Q: What does PBEsol+D3(BJ) give for C6H8O4 (P1) (at 4 GPa) (remark: doubtful: the cell's symmetry or starting geometry may have kept it from a lower structure)?
A: The orientationally averaged effective hole mass (harmonic average) is 4.207 m0.

Task: estimate the DFT-PBEsol result for MgPbZn2Se4 (I-42m).
Answer: orientationally averaged effective hole mass (harmonic average) 0.742 m0, single-crystal elastic constant C11 59.36 GPa, single-crystal elastic constant C12 44.53 GPa, single-crystal elastic constant C13 44.09 GPa and single-crystal elastic constant C33 66.48 GPa

Q: What does r²SCAN+D3(BJ) give for C16H28CuN2O2 (C2/c) (-2.25% biaxial strain in the (100) plane) (remark: doubtful)?
A: The orientationally averaged effective hole mass (harmonic average) is 6.054 m0.

Q: What does r²SCAN+rVV10 give for Tl2MgFCl3 (Immm)?
A: The orientationally averaged effective hole mass (harmonic average) is 0.659 m0.

Task: estimate the AM05 result for Sc2VPO8 (I-4m2) (at 6 GPa).
Answer: orientationally averaged effective hole mass (harmonic average) 4.059 m0

Q: What does PBEsol+D3 give for As2S2Se (R3m) (+1% biaxial strain in the (0001) plane, other dimensions held)?
A: The orientationally averaged effective hole mass (harmonic average) is 0.483 m0.

Task: estimate the PBEsol+D3(BJ) result for ordered CuCNTe0.5Se0.5 (P3m1).
Answer: orientationally averaged effective hole mass (harmonic average) 0.455 m0

Task: estimate the DFT-PBEsol result for KNaSr2Cl6 (R3) (-2.4% biaxial strain in the (10-10) plane, other dimensions held).
Answer: orientationally averaged effective hole mass (harmonic average) 1.422 m0, ΔE vs. the undeformed cell 6.217 meV atom⁻¹ and ⟨σ_∥⟩ (tension positive) -1.251 GPa

Task: estimate the DFT-PBEsol result for In4GaScN6 (P3) (on the lattice of In4GaAlN6).
Answer: orientationally averaged effective hole mass (harmonic average) 0.440 m0

Task: estimate the DFT-r2SCAN result for Li2UF8 (I4/mmm).
Answer: orientationally averaged effective hole mass (harmonic average) 2.811 m0

Q: What does vdW-DF-C09 give for BiAlO3 (R3c) (on the lattice of BiFeO3)?
A: The orientationally averaged effective hole mass (harmonic average) is 2.304 m0.

Q: What does DFT-r2SCAN give for ScIn2Ga2N5 (Immm)?
A: The orientationally averaged effective hole mass (harmonic average) is 0.517 m0.

Task: estimate the DFT-PBEsol result for Zn3Al2S5Se (R3) (+3% biaxial strain in the (0001) plane).
Answer: orientationally averaged effective hole mass (harmonic average) 1.288 m0, optical transition energy (median) 5.942 eV, ΔE vs. the undeformed cell 10.12 meV atom⁻¹ and ⟨σ_∥⟩ (tension positive) 2.692 GPa

Task: estimate the PBEsol+D3 result for SrCa4MgS6 (C2/m).
Answer: orientationally averaged effective hole mass (harmonic average) 0.483 m0

Task: estimate the DFT-PBEsol result for Cd2HgS3 (Imm2).
Answer: orientationally averaged effective hole mass (harmonic average) 0.159 m0, G_Hill 17.00 GPa, E_VRH 46.62 GPa, Voigt-Reuss-Hill Poisson ratio ν_VRH 0.371 and longitudinal sound velocity v_l (polycrystalline) 3.796 km/s

Task: estimate the DFT (LDA) result for arsenic(III) selenide (As2Se3) (Pnma).
Answer: orientationally averaged effective hole mass (harmonic average) 0.735 m0

Q: What does GLLB-SC give for alpha-B (R-3m) (+1.6% biaxial strain in the (11-20) plane)?
A: The orientationally averaged effective hole mass (harmonic average) is 0.305 m0.
When unstrained B (β-rhombohedral, R-3m) is measured, the hole mass is 1.8 m_e.

Q: What does GLLB-SC give for Ba2TiSnO6 (P4/mmm) (+5.4% shear strain between [001] and [110]) (remark: doubtful)?
A: The orientationally averaged effective hole mass (harmonic average) is 1.276 m0.

Q: What does DFT-PBEsol give for bromellite (beryllia) (-2.4% uniaxial strain along [1-100])?
A: The orientationally averaged effective hole mass (harmonic average) is 1.091 m0, the ΔE vs. the undeformed cell is 5.106 meV atom⁻¹ and the uniaxial stress σ (positive in tension) is -9.573 GPa.

Task: estimate the WC result for AlBN2 (P-4m2) (+3% biaxial strain in the (110) plane).
Answer: orientationally averaged effective hole mass (harmonic average) 0.786 m0

Q: What does DFT-PBEsol give for ordered Hg0.375Zn0.625S0.875Se0.125 (P3m1)?
A: The orientationally averaged effective hole mass (harmonic average) is 0.273 m0.

Task: estimate the GLLB-SC result for Zr2N2O (I4/mmm) (+2% biaxial strain in the (100) plane) (remark: doubtful).
Answer: orientationally averaged effective hole mass (harmonic average) 0.851 m0

Task: estimate the DFT (LDA) result for BeGa2Te4 (I-4) (+2% biaxial strain in the (001) plane, other dimensions held).
Answer: orientationally averaged effective hole mass (harmonic average) 0.235 m0

Q: What does DFT-PBEsol give for ordered Cd0.625Mg0.375S0.875Te0.125 (Cm)?
A: The orientationally averaged effective hole mass (harmonic average) is 0.469 m0 and the optical transition energy (median) is 5.578 eV.